MnAl2TeO8 in Cmmm
functional: r2SCAN+U
average volume per atom: 9.6 Å³/atom

MgAgPO₄ in I4̄
functional: r2SCAN
average volume per atom: 14.4 Å³/atom

wurtzite-derived Mg₂SbN₃
functional: r2SCAN
average volume per atom: 13.5 Å³/atom

AlPSe₂S₂ in P222
functional: r2SCAN+rVV10
average volume per atom: 27.1 Å³/atom